Calculated properties

| Crystal | Space group | Case | Method | Remark | Result | measured |
|---|---|---|---|---|---|---|
| Cu2Fe | Fmmm, orthorhombic | +0.75% biaxial strain in the (001) plane | EAM (force field) | not the ground state | atomic volume 12.0 Å³ per atom | - |
| Pt3SnS8 | P-3m1, trigonal | - | r²SCAN+D3(BJ) | - | directional harmonic mean hole mass ⟨1/m_h*⟩⁻¹ 1.872 m_e | - |
| PtS2 | R-3m, rhombohedral | at 8 GPa | GW (G₀W₀@r²SCAN) | - | calculated bandgap energy 1.56 eV | PtS2 (P-3m1) at ambient pressure: band gap 0.95 eV |
| H3PO4 | Cm, monoclinic | - | LDA | - | effective mass of electrons 0.49 m_e | - |